According to WC, CsFGeO$_{3}$Pb (space group P$\bar{6}$m2) has a formation energy of -1.53 eV atom⁻¹.

According to MS-B86bl, CGaZr$_{3}$ (space group Pm$\bar{3}$m) has a formation energy of -0.61 eV atom⁻¹.

At the GGA-PBEsol level, Ca$_{2}$CdO$_{6}$U (space group Fm$\bar{3}$m) shows a formation energy of -2.46 eV atom⁻¹.

According to RPA@r2SCAN, Cr$_{2}$Os (space group Fd$\bar{3}$m) has a formation energy of 0.06 eV atom⁻¹.

At the LDA level, KBaP (space group F-43m) shows a formation energy of -0.73 eV atom⁻¹.

At the MS-B86bl level, Al$_{2}$Co$_{2}$FeIrTi$_{2}$ (space group P$\bar{4}$m2) shows a formation energy of -0.75 eV atom⁻¹.

At the BEEF-vdW level, CrPt$_{3}$Te$_{8}$ (space group C2/m) (remark: doubtful: it includes the strain energy of another functional's geometry) shows a formation energy of -0.29 eV atom⁻¹.

According to r²SCAN, La$_{3}$Sn$_{2}$Zn$_{2}$ (space group Immm) has a formation energy of -0.73 eV atom⁻¹.